Simulation summary

1. Ti₁₉Ge₄N₁₆ in #166: DFT-r2SCAN total magnetic moment per atom 0.00 Bohr magnetons per atom